DFT results

| compound | symmetry | case | functional | result |
|---|---|---|---|---|
| InAl2P2As | P3m1 | biaxial ε∥ = +3%, (10-10) plane | DFT (r2SCAN) | computed smallest direct gap 1.065 eV |
| WAlSe4 | Cmmm | - | DFT (r2SCAN) | density of states within about 0.2 eV of the Fermi level 0.652 states/eV per atom |
| PbGe4C | P3m1 | - | SCAN | formation energy 0.52 eV per atom |
| LaYBi2 | R-3m | biaxial ε∥ = +0.5%, (10-10) plane | MACE-MPA-0 (machine-learned potential) | lowest optical phonon at the zone centre (negative if imaginary) 78.29 cm⁻¹ |